[HSE06] diamond cubic Si [Fd-3m], Ni on Si's site, charge -1, spin 1/2, about Cs symmetry, nucleus: Si with 1 Ni at 2.23 Å and 3 Si at 2.31 to 2.40 Å, 2.23 Å from the atom with the most spin (remark: not the lowest state that a search found; the ground state is unsure; the isotropic part lacks core polarization): principal ²⁹Si hyperfine value (smallest in size) = 28.2 MHz, principal ²⁹Si hyperfine value (middle in size) = 28.4 MHz, principal ²⁹Si hyperfine value (largest in size) = 39.1 MHz